- Sc₂ZrNiCu₂Al₃ (Amm2), (100) in-plane biaxial strain of +2.25%: PBEsol computed energy gap 0.00 eV